r2SCAN predicts that an H atom (neighbours Zn at 1.63 Å (which has 2 O), Zn at 1.71 Å (3 O); nearest O at 2.58 and 3.10 Å; H at 2.24 Å) at an O vacancy holding two H (charge 0; as two H on metals; the missing O was bonded to 2 Ga and 1 Zn; nearest metals Zn at 1.7 Å, Ga at 2.0 Å, Ga at 2.7 Å, Zn at 2.8 Å and Zn at 3.5 Å) in reduced-density amorphous InGaZnO$_4$ (ρ = 5.24 g cm⁻³) (remark: such values missed their lab check, which had only other elements; a learned potential made the glass; includes a lasting rearrangement of the glass) has an electric quadrupole coupling constant C_Q of the ²H nucleus of 0.057 MHz and an asymmetry parameter of the nuclear quadrupole interaction of 0.49. PBEsol gives the band of the Al-O stretch of OH bonded to two Al and Hf (mixed with the skeletal bend at Al bonded to six O; motion of the slab's own bonds; one mode per cell) at the reacting site after the step O-H* + HfI4 → O-HfI3* + HI on hydroxylated α-Al$_2$O$_3$(0001) surface with 15.3 bridging OH groups per nm² (slab model with a cell area of 1.4 nm²) (remark: not checked against measurements; the product may have lower forms; less sure, as it couples to atoms that were held) an IR intensity per cell from the dynamic dipole normal to the surface of 35 km/mol. ωB97X-D3(BJ) gives gaseous LaBr3⁻ (doublet, anion of: lanthanum tribromide) an E$_{ZPE}$ of 0.043 eV. ωB97M-V//ωB97X-D3(BJ) gives the gas-phase dissociation SbMe3⁺ → SbMe2⁺ + CH3 (remark: not checked against measurements) a dissociation energy (T = 0 K) of 2.12 eV.